Computed values

## ScPt<sub>6</sub>Zn (P4/mmm, #123), (113) facet
r²SCAN results
specific surface energy: 1.91 J m⁻²

## CaGe<sub>2</sub>S<sub>2</sub> (P-3m1, #164)
HSE results
calculated bandgap: 0.29 eV

## BaAgP (P63/mmc)
r2SCAN+rVV10 results
ΔH<sub>f</sub>: -0.89 eV/atom

## MnAl<sub>3</sub>As<sub>4</sub> (P-43m, #215), (100) facet
r²SCAN results
specific surface energy: 0.82 J m⁻²